Computed values

Task: estimate the r²SCAN + spin-orbit coupling result for holes in the valence band of BIBO (BiB3O6).
Answer: thermopower at 300 K for a doping level of 1e+18 cm⁻³ 645 uV/K, thermopower at 300 K for a doping level of 1e+19 cm⁻³ 447 uV/K, thermopower at 300 K for a doping level of 1e+20 cm⁻³ 252 uV/K and thermopower at 300 K for a doping level of 1e+21 cm⁻³ 78 uV/K

Q: What does HSE06 + spin-orbit coupling give for holes in CdSe [R3m]?
A: The thermopower at 300 K for a doping level of 1e+18 cm⁻³ is 506 uV/K, the thermopower at 300 K for a doping level of 1e+19 cm⁻³ is 311 uV/K, the thermopower at 300 K for a doping level of 1e+20 cm⁻³ is 135 uV/K and the thermopower at 300 K for a doping level of 1e+21 cm⁻³ is 37 uV/K.

Q: What does r²SCAN + spin-orbit coupling give for negative charge carriers (e⁻) in Na2CaS2O8 [C2/c]?
A: The thermopower at 300 K for a doping level of 1e+18 cm⁻³ is -413 uV/K, the thermopower at 300 K for a doping level of 1e+19 cm⁻³ is -222 uV/K and the thermopower at 300 K for a doping level of 1e+20 cm⁻³ is -73 uV/K.

Task: estimate the HSE06 + spin-orbit coupling result for negative charge carriers (e⁻) in Ag2S [Cmcm].
Answer: thermopower at 300 K for a doping level of 1e+18 cm⁻³ -403 uV/K, thermopower at 300 K for a doping level of 1e+19 cm⁻³ -213 uV/K, thermopower at 300 K for a doping level of 1e+20 cm⁻³ -73 uV/K and thermopower at 300 K for a doping level of 1e+21 cm⁻³ -38 uV/K